Q: What does r2SCAN meta-GGA give for Sn2HfGeO8 (Cmmm)?
A: The electron effective mass is 0.29 mₑ.

Q: What does r2SCAN meta-GGA give for a Zn dopant on a Si site (Zn_Si) in Al3SrSi (I4mm) (1 of 5 replaced)?
A: The density of states within about 0.4 eV of the Fermi energy is 0.313 states/eV per atom.

Task: estimate the DFT (PBEsol) result for a neutral Sn self-interstitial (Sn_i) in Sn4Ni2Pt (R-3m) (28-atom cell, chemical potentials of the pure elements).
Answer: E_f 2.23 eV

Task: estimate the DFT (PBEsol) result for NbGdO4(110) (C2/c) (4.8 Å thick film).
Answer: ionisation energy 6.07 eV

Q: What does r2SCAN meta-GGA give for NiRu3W2 (P1)?
A: The volume is 14.0 Å³ per atom.

Q: What does SOGGA11 give for W substituting for Sn in IrSn (P-3m1) (1 in 18) (remark: doubtful: it includes the strain energy of another functional's geometry)?
A: The substitution energy is 0.95 eV.

Task: estimate the PET-MAD-S 1.6 (machine-learned potential) result for a neutral vacant La site (Va_La) in Al3PtLa2 (R-3m) (24-atom cell, chemical potentials of the pure elements).
Answer: E_f 2.22 eV

Q: What does HSE06 hybrid DFT give for the (010) surface of Co3PdNi6 (P21/m) (7.0 Å film)?
A: The calculated electronic band gap is 0.00 eV.

Task: estimate the HSE03 result for W8PbTa7 (Amm2) (mid pair) (remark: doubtful: it includes the strain energy of another functional's geometry).
Answer: pair interaction energy (negative = attractive) -0.021 eV

Task: estimate the MACE-MPA-0 (machine-learned potential) result for MgZn5O6 (C2/m) (remark: without LO-TO splitting).
Answer: maximum zone-center phonon frequency (no LO-TO splitting) 502 1/cm

Q: What does r2SCAN meta-GGA give for a neutral Cu-on-Sn antisite defect (Cu_Sn) (next to 3 Au and 3 In) in Sn4In2CuAu (P3m1) (32-atom cell, chemical potentials of the pure elements)?
A: The E_f is 0.48 eV.

Task: estimate the r2SCAN meta-GGA result for ordered Zr0.75Ti0.25Rh (P4/mmm).
Answer: formation energy per atom -0.79 eV per atom

Task: estimate the PET-OMat-S (machine-learned potential) result for RuKO3 (R-3m).
Answer: second-order elastic constant C44 14.74 GPa, isotropic Poisson ratio (VRH) 0.305, longitudinal acoustic velocity (polycrystalline average) 4.827 km/s, transverse sound velocity v_t of the polycrystalline aggregate 2.555 km/s and elastic Debye temperature θ_D 345.9 K

Task: estimate the HSE06+D3 result for a free-standing 2D crystal of ordered In0.5Ga0.5S0.75Se0.25 (Cm) (layer number N = 1).
Answer: mean NN distance 2.388 Å, vertical distance between the top and bottom atoms 5.005 Å, cell parameter a 3.762 Å and lattice constant b 6.533 Å

Q: What does HSE06 hybrid DFT give for a neutral Mg vacancy (6-fold site) in Mg2Ge3O8 (P63mc) (26-atom cell, from the pure elements) (remark: doubtful: it includes the strain energy of another functional's geometry)?
A: The E_f is 10.73 eV.

Task: estimate the r2SCAN meta-GGA result for AuTa4C2As (P-6m2).
Answer: cell parameter a 3.257 Å, cell parameter along the c axis 12.62 Å, theoretical density 14.61 g/cm3, mean NN distance 2.334 Å and shortest interatomic distance 2.181 Å

Q: What does DFT-LDA give for Cr substituting for V in V2Ir9Zn (P4/mmm) (1 in 8) (remark: doubtful: it includes the strain energy of another functional's geometry)?
A: The substitution energy is 1.10 eV.

Task: estimate the MACE-MPA-0 (machine-learned potential) result for Ag2LiPt9 (P-3m1).
Answer: volume 15.5 Å³ per atom

Q: What does DFT-LDA give for ordered SnS0.2Te0.8(11-20) (R-3m) (6.6 Å thick film)?
A: The ionisation energy is 4.62 eV.

Task: estimate the WC result for a neutral vacant Cr site (Va_Cr) in HCrO2 (Cc) (32-atom cell, chemical potentials of the pure elements) (remark: doubtful: it includes the strain energy of another functional's geometry).
Answer: E_f 4.80 eV

Q: What does SCAN+rVV10 give for a neutral In vacancy in YInGeS4 (P21) (28-atom cell, from the pure elements) (remark: doubtful: it includes the strain energy of another functional's geometry)?
A: The E_f is 1.28 eV.

Task: estimate the optB88-vdW result for a neutral Ru-on-Al antisite defect (Ru_Al) (next to 10 Al and 1 Ru) in Al12NiRu (Amm2) (supercell size: 42 atoms).
Answer: density of states within about 0.4 eV of the Fermi energy 0.371 states/eV per atom

Task: estimate the DFT (PBEsol) result for ordered Cd0.6Hg0.4Se0.2Te0.8(11-20) (R3m) (6.8 Å thick film).
Answer: surface energy σ 0.25 J/m2

Q: What does DFT (PBEsol) give for the (11-20) surface of MgSn2As2 (R-3m) (8.1 Å film)?
A: The work function Φ is 4.58 eV.

Task: estimate the r2SCAN meta-GGA result for Al5Mn (P6_322).
Answer: density of states within about 0.4 eV of the Fermi energy 0.389 states/eV per atom

Task: estimate the DFT (PBEsol) result for Sr4O3F2(010) (C2/m) (7.2 Å thick film).
Answer: surface energy σ 0.94 J/m2

Q: What does r2SCAN meta-GGA give for B substituting for C (next to 2 Sc and 4 Ta) in ScTaC2 (Pmmn) (6.25% B)?
A: The cell parameter a is 3.211 Å, the lattice constant b is 4.537 Å, the cell parameter along the c axis is 6.490 Å, the avg. dopant–NN distance (6 neighbors) is 2.312 Å and the ΔV_atom/V_atom is 0.672 %.

Q: What does DFT (PBEsol) give for SnNi2As(001) (Pmmn) (13.0 Å thick film)?
A: The density of states within about 0.2 eV of the Fermi energy is 0.598 states/eV per atom.

Task: estimate the HSE06 hybrid DFT result for Al4Co8Sc3Zr (Pm-3m) (remark: doubtful).
Answer: net spin moment 0.58 μB/atom

Q: What does HISS give for Pt3Zn5V (Imm2) (remark: doubtful: the cell isn't fully relaxed)?
A: The calculated electronic band gap is 0.00 eV.

Q: What does r2SCAN meta-GGA give for a neutral vacant N site (Va_N) (next to 1 Ga and 3 In) in AlGaIn4N6 (R3) (supercell size: 24 atoms)?
A: The average outward breathing displacement of the defect's nearest neighbours is -0.048 Å and the maximum change in position of a host atom is 0.212 Å.

Task: estimate the DFT (PBEsol) result for Nb substituting for V in Ti2VMo5 (I4/mmm) (1 in 4).
Answer: density of states within about 0.4 eV of the Fermi energy 0.995 states/eV per atom